hafnium zirconate in Pc, monoclinic, scandium-for-hafnium substitution adjacent to a magnesium-for-hafnium substitution (Sc_Hf–Mg_Hf), alloy in an ordered configuration by HSE06 hybrid DFT (remark: the host may rearrange around Mg_Hf–Sc_Hf(0)) → net spin moment (charge 0) 1 μB
4H-SiC in P63mc, B on Si's site next to a vacancy of C by HSE06 hybrid DFT → binding energy (positive if they attract) (Fermi level at the valence band's top) 2.02 eV, binding energy (positive if they attract) (Fermi level at mid-gap) 2.32 eV, binding energy (positive if they attract) (Fermi level at the conduction band's bottom) 0.09 eV, binding energy (positive if they attract) (between neutral defects) 3.28 eV
NH4AlF4 in P42/mbc, (100) surface, ending in F over H, from the bulk band edges by HSE06 hybrid DFT → electron affinity 1.01 eV
CaCu2O4 in I41/a, Li on Ca's site, in equilibrium with the phases into which the crystal would decompose by r2SCAN with HSE06 band edges → formation energy with Fermi level in mid gap 2.62 eV
(110) Sc3GaN surface in Pm-3m, cubic, terminated by a half-occupied layer of Sc, with ScGaN beneath by r2SCAN meta-GGA → surface energy 1.82 J/m²
beta-TeO2 in Pbca, (100) surface, ending in Te over O by r2SCAN+rVV10 → calculated gap at face 2.41 eV
diamond-cubic germanium, titanium at a substitutional site (Ti_Ge) by r2SCAN with HSE06 band edges (remark: further charges may be stable) → unpaired electrons (charge 0) 0.00, unpaired electrons (charge -1) 1
(11-20) Zr6RuTe2 surface in P-62m, hexagonal, Zr-terminated, with 2 Zr beneath and, on the other side, terminated by 2 Zr, with RuTe2 beneath by r2SCAN meta-GGA → mean surface energy 1.36 J/m², mean tensile surface stress averaged over directions 0.4 N/m
indium gallium zinc oxide in P2/m, monoclinic, indium vacancy defect adjacent to antisite zinc on the gallium sublattice (Vac_In–Zn_Ga), alloy in an ordered configuration by HSE06 hybrid DFT (remark: Zn_Ga–v_In can rearrange into a lower defect) → net spin moment (charge -3) 1 μB
beta-SbO2 in C2/c, C on O's site, site 8f at 0.19 0.45 0.68 by HSE06 hybrid DFT (remark: further charges may be stable) → transition level above valence band (-1/-2) 2.22 eV, transition level below conduction band (-1/-2) 1.29 eV
CsCuS4 in P2_12_12_1, orthorhombic, nitrogen-for-sulfur substitution (N_S), 4a site, fractional coordinates 0.15, 0.36, 0.85, growth limit where the defect forms most readily by r2SCAN+rVV10 with HSE06 band edges → formation energy with Fermi level at valence band top (charge +1) 1.83 eV, formation energy with Fermi level at valence band top (charge 0) 2.53 eV, formation energy with Fermi level at valence band top (charge -1) 4.17 eV
(211) pyrochlore Y2Mn2O7 surface, terminated by a half-occupied layer of YMn, with 2 O beneath by r2SCAN+U → moment within spheres of topmost atoms (Mn) 2.44 μB
SF6 in C2/m, F vacancy, site 4i at 0.07 0 0.29, in the growth that favours it most by r2SCAN+rVV10 with HSE06 band edges → formation energy with Fermi level in mid gap 1.22 eV
Y6RuO12 in R-3, (21-34) surface, ending in 2 O over Y2O by r2SCAN meta-GGA → moment within spheres of topmost atoms (Ru) 0.70 μB
CaB2C2 in I4/mcm, V on Ca's site by r2SCAN with HSE06 band edges → zero phonon line (electron capture at charge +1) 0.54 eV, relaxation energy (electron capture at charge +1) 0.44 eV, mean phonon energy (electron capture at charge +1) 40 meV, lower bound on the Huang Rhys factor (electron capture at charge +1) 11.0, classical barrier to nonradiative capture (electron capture at charge +1) 0.01 eV
zinc-blende GaAs in F-43m, Si on As's site next to Si on As's site by r2SCAN meta-GGA → lowest energy found relative to the nearest pair (charge -2, 5.67 Å apart) -0.09 eV